DFT results

Q: What does DFT (PBE) give for HgGaO2 [Cmmm]?
A: The mean electron effective mass is 0.33 m_e.